Calculated properties

HSE06+BSE predicts that KBe2F5 (space group C2) has an exciton binding energy (lowest direct state) of 2.093 eV, a first bright exciton energy E_X of 7.395 eV and a refractive index at 589 nm including excitonic effects of 1.378.
PET-OMat-S (machine-learned potential) predicts that MgHg3S3Te (space group P3m1) has a mean atomic volume of 28.3 A^3/atom.
r2SCAN gives ordered YAuSi0.25Ge0.75 (space group Cm) (+2.4% equibiaxial strain in (010), other strain components zero) an electronic DOS in a window of about ±0.4 eV centered on the Fermi energy of 0.386 states/eV per atom, an E_strain of 15.14 meV/atom and an average in-plane normal stress (+ tensile, − compressive) of 4.616 GPa.
MACE-MPA-0 (machine-learned potential) gives SrAuAl (space group Pnma) a G_H of 21.53 GPa, an E_VRH of 55.98 GPa, a Poisson's ratio (Voigt–Reuss–Hill average) of 0.300, a longitudinal sound velocity v_l (polycrystalline) of 3.248 km/s, a transverse wave speed c_T in a polycrystalline solid of 1.736 km/s and a Debye temperature from elastic constants of 199.8 K.